First-principles data

AgAu$_{5}$In$_{2}$ (I4/mmm, no. 139) was studied in DFT (r2SCAN), where its formation energy per atom equals -0.13 eV/atom.

Within LDA+SOC, Fr$_{2}$PI$_{5}$ (I4mm, no. 107) (remark: doubtful: it includes the strain energy of another functional's geometry) is found to have a formation energy per atom of -1.06 eV/atom.

Within DFT-PBEsol, Zn$_{2}$Sn$_{2}$AsSb$_{3}$ (C2, no. 5) is found to have a formation energy per atom of -0.04 eV/atom.

Within PET-MAD-S 1.6+D3(BJ) (machine-learned potential), Na$_{3}$Sc$_{2}$AlSb$_{3}$H$_{3}$ (R3, no. 146) is found to have a formation energy per atom of -0.47 eV/atom.

Within PET-MAD-S 1.6 (machine-learned potential), Ti$_{2}$W$_{5}$ (R-3m, no. 166) is found to have a formation energy per atom of -0.14 eV/atom.

Within rMS-RPBEl, La$_{2}$PtGe (Amm2, no. 38) is found to have a formation energy per atom of -1.01 eV/atom.

TiNbRu$_{3}$Al (Amm2, no. 38) was studied in MACE-MPA-0 (machine-learned potential), where its formation energy per atom equals -0.64 eV/atom.

Within DFT (r2SCAN), HfZrMoNi (P4mm, no. 99) is found to have a formation energy per atom of -0.22 eV/atom.

WNbCSn (P-3m1) was studied in DFT-PBEsol, where its formation energy per atom equals -0.17 eV/atom.

In$_{3}$VSe$_{4}$ (I-43m, no. 217) was studied in rVV10, where its formation energy per atom equals -0.48 eV/atom.

Within DFT (LDA), Ba$_{2}$SrY (Cmmm, no. 65) is found to have a formation energy per atom of 0.15 eV/atom.

SbAlF$_{6}$ (R-3, no. 148) was studied in revTPSS (remark: doubtful: it includes the strain energy of another functional's geometry), where its formation energy per atom equals -2.85 eV/atom.